Computed values

| Compound | Method | Remark | Result |
|---|---|---|---|
| AlInP$_{2}$(112) (P$\bar{4}$m2) [zincblende (110)]/Ge(110) (Fd$\bar{3}$m) heterojunction, coincidence cell 2 | r2SCAN+rVV10 with HSE06 band edges | - | valence offset (film less substrate) -1.29 eV; conduction offset (film less substrate) 0.224 eV |
| BeSe(110) (F$\bar{4}$3m)/ZrSe$_{2}$(0001) (P$\bar{3}$m1) heterojunction | r2SCAN+rVV10 with HSE06 band edges | - | valence offset (film less substrate) -0.557 eV; conduction offset (film less substrate) 1.93 eV |
| film of LaNi$_{2}$(111) (Fd$\bar{3}$m) on Ru(10$\bar{1}$0) (P6$_{3}$/mmc), coincidence cell 2 | r2SCAN+rVV10 | - | work of separation 3.77 J/m²; shortest distance across 2.52 Å; contact potential -1.60 eV |
| bilayer with GeH on top of GaSe | r2SCAN+rVV10 with HSE06 band edges | this method failed a lab check: barrier for holes | hole barrier from the lower sheet into the upper -1.22 eV |
| Fm-3m Au(100) on Fm-3m SrTe(100), fit 2 | r2SCAN+rVV10 | this method failed a lab check: work of separation | work of separation 1.10 J/m² |
| P6/mmm ThNi2(10-11) on I41/amd Mo2N(100) | r2SCAN+rVV10 | - | work of separation 3.30 J/m²; shortest distance across 1.90 Å; contact potential -0.725 eV |
| solid solution of carbon in silver at a temperature of 750 K | r²SCAN | - | free energy of segregation to grain boundaries -0.161 eV; segregation energy at the deepest site -0.491 eV; volume added per dissolved atom 10.6 Å³ |
| LaGa$_{2}$(0001) (P6/mmm) on SiO$_{2}$(100) (P4$_{3}$2$_{1}$2) | r2SCAN+rVV10 with HSE06 band edges | this method failed a lab check: a barrier's change between two metals on one substrate | electron barrier 2.36 eV; hole barrier 5.23 eV |